At the r2SCAN level, VFe4Pd5 (P4/mmm) shows a nearest-neighbour Fe–Pd distance of 2.67 Å and a nearest-neighbour V–Pd distance of 2.69 Å. At the r2SCAN level, Sc4Ru2PdCu (R-3m) shows a lightness in the CIE L*a*b* color space of 74, an a* coordinate in CIELAB color space of 6, a b* of 4 and a chroma (C*_ab) of 7. At the HSE06 level, Y2ZrS5 (Pnma) shows a calculated minimum direct band gap of 2.06 eV and a calculated band gap with SOC of 2.05 eV. At the r2SCAN level, La2Th2O7 (P-4m2) shows an electron effective mass for density of states calculations of 0.95 m₀, a CB effective density of states at 300 K of 2.3e+19 cm^-3, a ΔE to next CB of 1.24 eV, an effective hole mass of 4.1 m₀, a m_h* (DOS) of 11 m₀ and a valence band effective density of states N_v at 300 K of 9.5e+20 cm^-3. According to r2SCAN, TlTa(AsO4)2 (P-3m1) has an ab-plane effective electron mass of 0.58 m₀. According to r2SCAN+rVV10, C31H34Co3O6P3 (P1) has a P 3p orbital occupancy per atom of 2.5, an occupied P 3p band center relative to the valence band maximum of -4.45 eV, an O 2p orbital occupancy per atom of 4.5 and an occupied O 2p band center relative to the valence band maximum of -6.35 eV. According to r2SCAN+rVV10, Cu2C4N2H4SI2 (P-1) has a G-modulus of 8.4 GPa, a modulus of elasticity in tension of 21.8 GPa, a ν of 0.30, a calculated density of 3.67 g/cm^3, a bulk modulus under hydrostatic loading of 17.1 GPa and a universal anisotropy index A^U of 1.1. At the r2SCAN level, CaInGaO4 (Cmcm) shows a Ga 4p orbital occupancy per atom of 0.8, an occupied Ga 4p band center relative to the valence band maximum of -2.95 eV, an O 2p orbital occupancy per atom of 5.0 and an occupied O 2p band center relative to the valence band maximum of -1.85 eV. According to r2SCAN, Ca4Zn2In (R-3m) has an average Bader charge of Ca of 1.24 e, an average Bader charge of Zn of -1.71 e and an average Bader charge of In of -1.53 e. At the r2SCAN level, Mn2CoInN (P4/mmm) shows a maximum ρλ over the transport axes of 35.9 ×10⁻¹⁶ Ω m². According to r2SCAN shifted to the HSE06 gap, Rb2PdTe3O12 (R-3m) has a photon energy at which the direct absorption coefficient reaches 1 μm⁻¹ of 3.21 eV, a calculated offset of the absorption onset above the band gap of 0.25 eV, a photon energy at which the direct absorption coefficient reaches 10 μm⁻¹ of 3.83 eV, a direct optical absorption coefficient α at λ = 589 nm of 0.00 per μm and an ideal solar cell efficiency for a 0.5 μm thick absorber with direct absorption only of 2.8 %. According to r2SCAN, Ba3Mg2In9 (Immm) has a maximum ρλ over the transport axes of 33.9 ×10⁻¹⁶ Ω m². At the HSE06 level, AgHg2BSe4 (I-4) shows a calculated energy gap of 0.7 eV. According to r2SCAN, Rb2PtCl2F4 (I4/mmm) has an enthalpy of formation of -2.1 eV per atom. According to r2SCAN, Ni7In2GaAs2 (C2/m) has an enthalpy of formation of -0.2 eV per atom. According to r2SCAN+rVV10, C10H6Br6HgN2 (C2/m) has an atomic volume of 16 A^3/atom.